At the RPBE level, the (011) face of CrFeP2 (No. 31) shows an adsorption energy of OH by RPBE of -0.33 eV.